With PET-MAD-S 1.6 (machine-learned potential), we obtain for InAu2Sb (space group R-3m) (remark: without LO-TO splitting) an ω_max(Γ) of 117 cm-1.
Calculations on substitutional Cl on the S site in rhombohedral RhBiS2 (space group R-3m, #166) (1 out of 14) with LDA (remark: doubtful: it includes the strain energy of another functional's geometry) yield a substitution energy of 0.1 eV.
Calculations on orthorhombic ordered Mg0.4Hg0.6Te0.6S0.2Se0.2 (space group C2221, #20) with PET-OMAD-S+D3(BJ) (machine-learned potential) yield a heat of formation of -0.4 eV atom⁻¹.
Calculations on the (100) surface of Ag7Al (space group I4/mmm) (10.1 Å film) with r2SCAN+SOC yield a WF of 4.2 eV.